{"compound": "rhombohedral perovskite LaGaO3(11-20) slab", "system": "thickness t = 8.3 Å", "method": "PBEsol", "IP [eV]": 6.2}
{"compound": "ZrTaC2", "space_group": "R-3m", "system": "(11-20) surface, 4.8 Å film", "method": "PET-OMAD-S (machine-learned potential)", "E_surf [J m⁻²]": 3.7}
{"compound": "Ca16SCl31", "space_group": "R3m, rhombohedral", "method": "PBE+D3(BJ)", "largest atomic spin magnetic moment [μ_B]": 0.597}
{"compound": "Li2SiO3(110) slab", "space_group": "Cmc21, orthorhombic", "system": "thickness t = 9.3 Å", "method": "PBEsol+D3", "EA [eV]": 1.3}